First-principles data

1. ordered AgAl0.5Ga0.5Se2 in I-4: r²SCAN directionally averaged hole effective mass (harmonic mean) 0.382 mₑ, median optical excitation energy 5.339 eV